DFT results

When a Pd_i center in wurtzite gallium nitride is calculated with DD-RSH-CAM (remark: a lower state may be missing; less sure for a partly filled d or f shell; a charge may not be stable; this method missed its lab check), the ε(3+/2+) − Ev is 0.03 eV, the Ec − ε(3+/2+) is 3.61 eV, the ε(2+/+) − Ev is 1.37 eV, the Ec − ε(2+/+) is 2.26 eV, the ε(+/0) − Ev is 1.48 eV and the Ec − ε(+/0) is 2.16 eV.
We ran RPBE//r2SCAN+rVV10 on the reaction TiCl4 → TiCl2* + Cl* + Cl* (in which further bonds part too) on bare Mo(110) surface (surface cell area 1.12 nm²) (remark: r2SCAN+rVV10 missed its lab check on barriers; a higher saddle may lie on the way; an unconfirmed saddle; the saddle may be that of another motion) and found that its transition-state level, with the zero of energy at the separated reactants is -1.88 eV and its largest barrier from any local minimum along the path is 0.01 eV.
We ran scalar-relativistic r2SCAN on a two-atom system of uncharged C and Fe in free space (lowest state found, E(AB) − E(A) − E(B)) (remark: not checked against measurements) and found that its V(r = 0.1 Å) is 11116.3 eV, its V(r = 0.125 Å) is 7751.5 eV, its V(r = 0.15 Å) is 5651.8 eV, its V(r = 0.2 Å) is 3239.6 eV, its V(r = 0.25 Å) is 1993.1 eV and its V(r = 0.3 Å) is 1303.1 eV.
When the SiF2CH3/Ir(111) adsorption system is calculated with r2SCAN+rVV10//rev-vdW-DF2 (remark: the same calculation in rev-vdW-DF2 missed its lab check), the formation energy w.r.t. CH4(g) + SiH4(g) + HF(g) + H2(g) is -4.11 eV.
When perovskite SrTiO3 with 1 Ta for Ti and 1 N for O in 4 formula units (lowest arrangement found, stress-free, space group P4, pseudocubic axes a ≤ b ≤ c) is calculated with PBEsol on r2SCAN+rVV10 geometries (remark: not checked against measurements), the mean Born effective charge Z*aa of Ta is 7.66 e, the bb component of the Born effective charge tensor averaged over Ta sites is 7.66 e, the avg. Ta Born effective charge (BEC, cc component) is 9.32 e, the mean Born effective charge Z*aa of O is -3.31 e, the bb component of the Born effective charge tensor averaged over O sites is -3.31 e and the avg. O Born effective charge (BEC, cc component) is -2.97 e.
When the reaction cyclo[CCCCHCHCH]* → CCHCHCHCC* on Si-terminated tetragonal WSi2(112) is calculated with optB88-vdW//rev-vdW-DF2 (remark: the same calculation in rev-vdW-DF2 missed its lab check; the barrier may be too low, as DFT didn't follow the whole path), the ETS − EIS, with the adsorbed reactant as initial state is 2.94 eV.
When a two-atom system of uncharged O and Cr in free space (lowest state found, E(AB) − E(A) − E(B)) is calculated with scalar-relativistic LDA (remark: not checked against measurements), the V(r = 0.9 Å) is 32.25 eV, the V(r = 1 Å) is 16.06 eV, the V(r = 1.1 Å) is 6.107 eV, the V(r = 1.2 Å) is 0.054 eV, the V(r = 1.3 Å) is -3.392 eV and the V(r = 1.4 Å) is -5.386 eV.
When Si0.5Ge0.5(100), with OH on each dimer's Si and H on its Ge, on alternate sides of the row, after replacing 1.6 OH per nm² by F (1.23 nm² cell) is calculated with r2SCAN+rVV10 (remark: one random arrangement of the alloy), the Q_Bader (mean, before modification) of surface Si that ends up bonded to 1 added F is 1.12 e, the mean QTAIM (Bader) atomic charge of surface Si in the modified surface, 1 added F attached is 1.07 e, the pre-modification mean length of intact back-bonds to Ge and Si at surface Si sites that receive 1 added F is 2.405 Å and the mean bond length of the unbroken Si–Ge and Si–Si backbonds after surface modification (surface Si bound to 1 of the added F atoms) is 2.400 Å.
When Si–N bond cleavage by F⁻ in the silicon nitride cluster model Si(OH)3-NH2 in aqueous solution (no further explicit waters, etchant at 1 mol/L, associative path) is calculated with r2SCAN-D4/SMD//B3LYP-D4 (remark: this method missed its lab check; the change with temperature is unreliable; with so few waters the separated reactants lie too high, so the etchant seems too reactive; ωB97M-V's Si-N barriers are far below those from measured etch rates), the per-bond log10 TST rate (rate in s⁻¹) for 1 M etchant at T = 80 °C is 4.7.
When the reaction GeH4(g) + Cl* → GeH3* + HCl(g) (exchange with a surface group; the two bonds swap partners) at a surface Ge atom on Cl/Ge(110) (1.36 nm² supercell) is calculated with RPBE//r2SCAN+rVV10 (remark: not checked against measurements; includes a rearrangement after desorption; includes the strain of a crowded layer), the overall energy barrier including desorption (largest rise from any state to a later one) is 3.12 eV.
When a Ti atom (bonded to 4 F, and to 2 O of the surface) of intact adsorbed TiF4 on α-cristobalite SiO2(101) slab with single (Q3) silanols at a coverage of 4.9 nm⁻² (θ = 0.61 nm⁻²) is calculated with r2SCAN on r2SCAN+rVV10 geometries, the ground-state QTAIM charge of Ti is 2.44 e.
We ran optB88-vdW//r2SCAN+rVV10 on the reaction O-H* + MoCl5 → O-MoCl4* + HCl at a full inhibitor layer of butanethiol (bound by BuSH + OH* → C4H9S* + H2O; 3.0 per nm²) on hydroxylated monoclinic ZrO2(-111), with 4.5 bridging OH per nm² (1.33 nm² cell) (remark: not checked against measurements; from a constrained structure, not a true saddle) and found that its transition-state level, with the zero of energy at the separated reactants is -0.56 eV, its barrier height measured from the adsorbed state is 1.84 eV and its shift of the transition-state energy by the inhibitor, inhibited less uninhibited surface, each at its best site is 1.32 eV.